With r2SCAN+rVV10, we obtain for RbC4H (space group R-3m) a Q_LSP (−ε′/ε″) at 1064 nm of 0.00, a reflectivity at 1064 nm of 16 %, a visible light transmittance of a film 10 nm thick of 80 % and a reflectance difference between polarizations at 1064 nm of 15 points.

Calculations on LaRhP (space group P63/mmc, no. 194) with DFT-r2SCAN yield a density of 7.33 g/cm3, a signed distance to the hull of all other phases (positive above) of 21 meV/atom, a cohesive energy of 5.63 eV atom⁻¹ and a N(E_F) of 0.79 per eV per atom.

With DFT-r2SCAN, we obtain for CaRhH3 (space group Pm-3m, no. 221) a net magnetic moment μ of 0.00 Bohr magnetons per atom.

Calculations on LiCuSb2S4 (space group P21/m, no. 11) with r2SCAN+rVV10 yield a net magnetic moment μ of 0.00 Bohr magnetons per atom.